DFT results

When the gas-phase ion-pair formation e⁻ + Si(OtBu)3 → Si(OtBu)2⁺ + OtBu⁻ + e⁻ is calculated with PBE0-D3(BJ)//ωB97X-D3(BJ) (remark: not checked against measurements), the 0 K thermochemical threshold energy is 9.02 eV. When the gas-phase electron-impact dissociative ionization e + CCl₂Br → CCl₂⁺ + Br + 2e is calculated with r²SCAN-D4//ωB97X-D3(BJ) (remark: not checked against measurements), the 0 K thermochemical threshold energy is 11.35 eV. When the gas-phase ion-pair formation e⁻ + GaMe3(PMe3) → GaMe2(PMe3)⁺ + CH3⁻ + e⁻ is calculated with B2GP-PLYP-D3(BJ)//ωB97X-D3(BJ) (remark: not checked against measurements), the 0 K thermochemical threshold energy is 7.85 eV. When the gas-phase ion-pair formation e⁻ + Re(NMe2) → Re⁺ + NMe2⁻ + e⁻ is calculated with r²SCAN-D4//ωB97X-D3(BJ) (remark: not checked against measurements), the 0 K thermochemical threshold energy is 9.35 eV. When the gas-phase dissociative electron attachment e⁻ + Ru(CO)(N2) → Ru(CO)⁻ + N2 is calculated with CCSD(T)//ωB97X-D3(BJ) (remark: not checked against measurements; spin-contaminated), the 0 K thermochemical threshold energy is -0.53 eV. We ran r²SCAN-D4//ωB97X-D3(BJ) on the gas-phase electron-impact dissociative ionization e + CH₂FCH=CH₂ → CH₂FCCH₂⁺ + H + 2e (parent molecule: 3-fluoropropene) and found that its 0 K thermochemical threshold energy is 12.49 eV. When the ionizing electron–SiCl(NH₂)₃ collision in the gas phase that yields the SiCl(NH₂)₂ cation, a neutral NH₂ fragment and 2 free electrons is calculated with PBE0-D3(BJ)//ωB97X-D3(BJ) (remark: not checked against measurements), the 0 K thermochemical threshold energy is 10.82 eV. We ran PBE0-D3(BJ)//ωB97X-D3(BJ) on the gas-phase dissociative ionization e⁻ + pyridine → C5H4N (SMILES [c]1ccncc1) + H⁺ + 2 e⁻ and found that its 0 K thermochemical threshold energy is 18.26 eV. We ran ωB97M-V//ωB97X-D3(BJ) on the gas-phase dissociative ionization e⁻ + TiCl3(acac) → TiCl2(acac) + Cl⁺ + 2 e⁻ (acac: acetylacetonato) (remark: not checked against measurements) and found that its 0 K thermochemical threshold energy is 15.85 eV. When the gas-phase ion-pair formation e⁻ + Ru(CO)4(thf) → Ru(CO)3(thf)⁻ + CO⁺ + e⁻ (thf: tetrahydrofuran) is calculated with B2GP-PLYP-D3(BJ)//ωB97X-D3(BJ) (remark: not checked against measurements), the 0 K thermochemical threshold energy is 14.18 eV. We ran B2GP-PLYP-D3(BJ)//ωB97X-D3(BJ) on the gas-phase electron-impact dissociative ionization e + SnH(OH)₃ → Sn(OH)₃⁺ + H + 2e (remark: not checked against measurements) and found that its 0 K thermochemical threshold energy is 11.01 eV. When the gas-phase dissociative ionization e⁻ + GeCl2(NHMe2) → GeCl(NHMe2) + Cl⁺ + 2 e⁻ is calculated with B2GP-PLYP-D3(BJ)//ωB97X-D3(BJ) (remark: not checked against measurements), the 0 K thermochemical threshold energy is 17.04 eV. When the Sn(OH)₂ + H⁻ channel of DEA to gaseous SnH(OH)₂ is calculated with ωB97M-V//ωB97X-D3(BJ) (remark: not checked against measurements), the 0 K thermochemical threshold energy is 0.15 eV. We ran PBE0-D3(BJ)//ωB97X-D3(BJ) on the gas-phase dissociative electron attachment e⁻ + TaEt → Ta + C2H5⁻ (remark: not checked against measurements; an atom's spin-orbit lowering may be too small) and found that its 0 K thermochemical threshold energy is 2.72 eV. We ran ωB97M-V//ωB97X-D3(BJ) on the gas-phase dissociative electron attachment e⁻ + WO(OH) → W(OH) + O⁻ (remark: not checked against measurements; a ground state's spin is unsure) and found that its 0 K thermochemical threshold energy is 5.96 eV. When the gas-phase dissociative ionization e⁻ + WF6(PMe3) → WF6⁺ + PMe3 + 2 e⁻ is calculated with B2GP-PLYP-D3(BJ)//ωB97X-D3(BJ) (remark: not checked against measurements), the 0 K thermochemical threshold energy is 14.51 eV.